DFT results

low-density a-InGaZnO4 model with ρ = 5.53 g·cm⁻³, O atom (bonded to 2 In and 1 Ga; 3.21 Å from the defect) at interstitial H (charge +1; as a hydroxyl; nearest metals In at 2.6 Å, In at 2.6 Å, In at 2.7 Å, Ga at 2.8 Å and Ga at 2.8 Å); r2SCAN (remark: not checked against measurements; a learned potential made the glass; includes a lasting rearrangement of the glass; without the cell's charged background, about 0.2 eV higher per unit of positive charge; with the core hole its sign may differ); initial-state O 1s binding-energy shift (relative to its element's mean in the defect-free film): -0.17 eV; initial-state O 1s binding-energy shift (relative to the same atom without the defect): -0.14 eV